Calculated properties

1. hexagonal Ti6InBi (P-6m2): r2SCAN (remark: doubtful: the cell and its end members may not have kept one structure) ΔE_mix vs. P63/mmc Ti3In and P63/mmc Ti3Bi -8.501 meV atom⁻¹